{"compound": "Ba4Hf3O10", "space_group": "I4/mmm", "method": "r²SCAN0", "calculated lowest direct bandgap [eV]": 6.424}